Computed values

| Crystal | Space group | Theory | Remark | Highest-frequency Γ mode without LO–TO splitting [1/cm] |
|---|---|---|---|---|
| D022 TiAl3 | I4/mmm | DFT (PBEsol) | without LO-TO splitting | 349 |
| rhombohedral ScInAl2N4 | R3m | DFT (PBEsol) | without LO-TO splitting | 708 |